DFT results

| Crystal | Symmetry | System | Functional | Remark | Result | lab value |
|---|---|---|---|---|---|---|
| Ti3Co3Ge2Si | P-6, no. 174 | uniaxial strain ε = +3.6% along [1-100] | r²SCAN | - | density of states within about 0.2 eV of the Fermi level 0.769 states/eV per atom; energy relative to the unstrained cell 11.22 meV/atom; uniaxial stress, positive in tension 7.315 GPa | - |
| YNbO4 | Cmmm, no. 65 | at a pressure of 2.5 GPa | PBE | - | lattice constant a 6.916 Å; lattice constant b 7.122 Å; lattice constant c 3.233 Å; density 5.127 g/cm³; mean distance to the nearest neighbour 2.027 Å; shortest distance from Y to its first shell of neighbours 2.215 Å | YNbO4 (β-fergusonite, C2/c) at ambient pressure: density 5.57 g/cm³ (calculated from cell) |
| TiTaAl2 | P3m1, no. 156 | - | PET-MAD-S 1.6 (machine-learned potential) | - | lowest optical phonon at the zone centre (negative if imaginary) 17.51 cm⁻¹ | - |
| MgZnAl4O8 | F-43m, no. 216 | +2.25% biaxial strain in (001), no Poisson relaxation | SevenNet-l3i5 (machine-learned potential) | - | energy relative to the unstrained cell 12.07 meV/atom; mean in-plane stress, positive in tension 8.391 GPa | - |
| PdSe | F-43m | - | optB86b-vdW | - | density of states within about 0.2 eV of the Fermi level 0.876 states/eV per atom; mean Fermi velocity 6.400 10⁵ m/s | - |
| Ta3W3N4 | P4mm | -1% uniaxial strain along [110] | r²SCAN | - | density of states within about 0.2 eV of the Fermi level 0.257 states/eV per atom; energy relative to the unstrained cell 2.359 meV/atom; uniaxial stress, positive in tension -6.619 GPa | - |
| MgCdTe2 | I-42d | - | PBEsol | - | formation energy -0.59 eV per atom | - |
| InGa3Se4 | P3m1 | - | LDA | without LO-TO splitting | highest zone-center phonon frequency 311 cm⁻¹ | - |
| ilmenite-type MnSnO3 | R-3, no. 148 | at a pressure of 12 GPa | r²SCAN | - | net magnetic moment 0.00 μB per atom | - |
| HfPtS4 | P2/m, no. 10 | - | SevenNet-l3i5+D3(BJ) (machine-learned potential) | without LO-TO splitting | highest zone-center phonon frequency 334 cm⁻¹ | - |
| gamma-GaSe | R3m | +2% biaxial strain in the (0001) plane, other dimensions held | PET-OMAD-S+D3(BJ) (machine-learned potential) | - | energy relative to the unstrained cell 6.806 meV/atom; mean in-plane stress, positive in tension 2.283 GPa | - |
| Sc2AlGaN4 | P-1, no. 2 | P-1 configuration, 80% heteroatomic pairs | PBE | - | formation energy -1.17 eV per atom | - |
| glaserite-type K3NaSe2O8 | P-3m1 | - | LAK | - | formation energy -1.62 eV per atom | - |
| BaSrHf2O6 | Imm2, no. 44 | at a pressure of 10 GPa | r²SCAN | doubtful: two programs disagree under PBEsol | shortest distance from Ba to its first shell of neighbours 2.614 Å | - |
| ZrMoO5 | Pm | - | PBE | without LO-TO splitting | highest zone-center phonon frequency 840 cm⁻¹ | - |
| W2MoO9 | Cmmm, no. 65 | - | PET-MAD-S 1.6 (machine-learned potential) | - | lowest optical phonon at the zone centre (negative if imaginary) -354.5 cm⁻¹ | - |